Computed values

Q: What does r2SCAN meta-GGA give for Fe₃MnNi₅Pd [Pmm2] (remark: doubtful: it relaxed to a cell whose proportions differ from the given one's by over 8%)?
A: The formation energy is -0.10 eV per atom.

Task: estimate the DFT-LDA result for cubic perovskite BaNbO₃ (-1% biaxial strain in the (110) plane).
Answer: density of states within about 0.2 eV of the Fermi level 0.243 states/eV per atom

In experiments on Al2O5Si (Pnnm), the refractive index is 1.638 (andalusite, at 589 nm, mean refractive index).
Q: What does DFT (PBEsol) give for andalusite (Al₂O₅Si)?
A: The onset of strong absorption (10 per μm) is 6.857 eV, the reflectance at 589 nm is 6.855 %, the refractive index at 589 nm is 1.709, the extinction coefficient at 589 nm is 0.000, the refractive index at 193 nm is 1.971 and the extinction coefficient at 193 nm is 0.105.

Task: estimate the r2SCAN meta-GGA result for In₂NTi₆ [P3̄m1].
Answer: density of states within about 0.2 eV of the Fermi level 1.079 states/eV per atom

Task: estimate the HSE06 hybrid DFT result for Pb₇S₅Se₂ [C2/m] (+3% biaxial strain in the (001) plane).
Answer: lattice constant a 19.13 Å, lattice constant b 4.390 Å, lattice constant c 10.21 Å, density 7.411 g/cm³, mean distance to the nearest neighbour 3.026 Å and shortest distance from S to its first shell of neighbours 3.008 Å

Q: What does PET-OMat-S (machine-learned potential) give for MoNb₃W₄ [P4/mmm] (-3% uniaxial strain along [110])?
A: The volume is 16.7 Å³ per atom.

Task: estimate the SG4 result for CdPb₃Se₄ [I4/mmm] (at 4 GPa).
Answer: volume 25.2 Å³ per atom

Q: What does DFT (PBEsol) give for LiP₂Pd₂Sm [P3̄m1]?
A: The lattice constant a is 4.100 Å, the lattice constant c is 6.593 Å, the density is 7.477 g/cm³, the mean distance to the nearest neighbour is 2.533 Å, the shortest distance from Pd to its first shell of neighbours is 2.410 Å and the longest distance from Pd to its first shell of neighbours is 2.589 Å.

Q: What does r2SCAN meta-GGA give for Bi₂Li₃Y [P3̄m1]?
A: The formation energy is -0.83 eV per atom.

Q: What does DFT (PBEsol) give for tetragonal strontium molybdate (at 16 GPa) (remark: doubtful: two programs disagree under PBEsol)?
A: The hole mass (harmonic mean over directions) is 2.207 m_e.

Task: estimate the DFT-LDA result for Ag₂LiSe₄Ta [I4̄].
Answer: theoretical band gap 1.01 eV

Task: estimate the HSE06 hybrid DFT result for a two-dimensional structure of magnesium iodide.
Answer: theoretical smallest direct gap 5.048 eV